DFT results

Within PET-OMat-S (machine-learned potential), the point defect Sn_As in gallium arsenide (GaAs) (1-in-16 replacement) is found to have a ΔE_sub of 1.35 eV.